DFT results

Crystal; Symmetry; Method; Color coordinate L*; CIE 1976 a* coordinate; b* (CIELAB color); CIELAB chroma C*
BaYPd2Al4; Amm2; DFT (r2SCAN); 78; -2; 5; 5
NiIr4; I4/m; DFT (r2SCAN); 90; 0.00; 1; 1
NiRhSn2; Pmc21; DFT (r2SCAN); 77; 2; 3; 4
Ba2PdCu; R3m; r²SCAN+rVV10; 69; 7; -1; 7